Calculated properties

Q: What does r2SCAN give for trigonal InGa2Al3As6 in P3m1, #156 (+4.5% biaxial strain in the (0001) plane) (remark: without LO-TO splitting)?
A: The highest Γ-point phonon frequency is 367 cm⁻¹.

Task: estimate the HSE06 result for BAl3N3P in Amm2.
Answer: V/N 11.1 Å3/atom

Q: What does HSE06 give for ScPtCu in Cmcm?
A: The calculated band gap is 0.00 eV.

Q: What does WC give for cubic Ca2PdAu in Fm-3m, #225?
A: The average DOS within approximately ±0.2 eV of the Fermi level is 0.465 states/eV per atom and the average Fermi velocity is 6.878 10⁵ m/s.